Simulation summary

Al4Cu3Ag2Ti [Cm], (010) slab, 8.3 Å film by r2SCAN+D3(BJ)-ATM -> surface energy γ 1.3 J/m^2
CoRuScP2 [I-4m2], (100) slab, 3.8 Å film by r2SCAN+rVV10 -> E_vac − EF 4.4 eV
Al6Cu3Co [P3m1], Hg incorporated on the Al sublattice (HgAl) (site 6 of 6), 1 in 18 by DFT-PBEsol -> average DOS within approximately ±0.4 eV of the Fermi level 0.217 states/eV per atom
Ru3RhAl4 [P4/mmm], (110) surface, 10.5 Å film by r2SCAN+SOC -> calculated bandgap 0.0 eV
rubidium triiodide [Pnma] by DFT-PBEsol -> volume per atom 43 Å^3/atom
BaZnGa [P63/mmc], Cs substituting for Ba, 1 in 8 by DFT-r2SCAN -> energy of substitution 1.8 eV
CoRuHfSc [F-43m], Rh incorporated on the Co sublattice (RhCo), 1 in 8 by DFT-r2SCAN (remark: doubtful: the cells may be in different spin or electronic states, so their differences needn't come from the stated change) -> average DOS within approximately ±0.4 eV of the Fermi level 0.362 states/eV per atom, total spin moment per cell 3.112 μB
AgYS2 [P212121], As incorporated on the S sublattice (AsS) (site 2 of 2), 1 in 16 by DFT-HSE06 -> calculated largest eigenvalue gap in the neighborhood of the Fermi level 1.777 eV, calculated HOMO-LUMO gap 0.000 eV